First-principles data

At the PBEsol on HSE06 geometries level, Al on Ga's site next to a vacancy of Ga in wurtzite GaN [P63mc] (charge 0, spin 3/2, about Cs symmetry, nucleus: N with 1 Al at 1.87 Å and 2 Ga at 1.92 Å, 3.51 Å from the atom with the most spin) shows an a_iso(¹⁴N) of 7.94 MHz, a dipolar hyperfine coupling T of ¹⁴N (A∥ = A_iso + 2T) of 8.12 MHz, an e²Qq/h (¹⁴N) of 2.21 MHz and a net spin within the atom's Voronoi cell of 0.548 electrons.
At the r2SCAN on HSE06 geometries level, the B–B complex (B_{Si}–B_{Si}) in beta-Si3N4 (charge -1, spin 1/2, about Cs symmetry, nucleus: N with 1 B at 1.59 Å and 2 Si at 1.73 Å, 2.65 Å from the atom with the most spin, mean of 2 alike) (remark: in a test radical the isotropic part was over 25% off the all-electron value) shows an a_iso(¹⁴N) of 3.37 MHz and a dipolar hyperfine coupling T of ¹⁴N (A∥ = A_iso + 2T) of 1.27 MHz.
According to r2SCAN on HSE06 geometries, a Zn dopant on a Si site in Si2N2O [Cmc21, #36] (charge -1, spin 1/2, about C1 symmetry, nucleus: N with 3 Si at 1.72 to 1.73 Å, 2.72 Å from the atom with the most spin) (remark: in a test radical the isotropic part was over 25% off the all-electron value) has an a_iso(¹⁴N) of 4.21 MHz and a dipolar hyperfine coupling T of ¹⁴N (A∥ = A_iso + 2T) of 3.60 MHz.
According to PBEsol on HSE06 geometries, a N interstitial in wurtzite AlN (charge 0, spin 1/2, about Cs symmetry, nucleus: N with 1 N at 1.36 Å and 3 Al at 1.84 to 2.23 Å, part of the defect, 1.36 Å from the atom with the most spin) has an a_iso(¹⁴N) of 1.94 MHz, a dipolar hyperfine coupling T of ¹⁴N (A∥ = A_iso + 2T) of 13.2 MHz, an e²Qq/h (¹⁴N) of -3.98 MHz and a net spin within the atom's Voronoi cell of 0.223 electrons.